First-principles data

* monoclinic BaCaSr$_{2}$Au$_{8}$ (C2/m, #12): r2SCAN+D3(BJ)-ATM (remark: doubtful: the cell and its end members may not have kept one structure) mixing energy relative to BaSrAu$_{4}$ and CaSrAu$_{4}$ in the Immm structure 10.47 meV per atom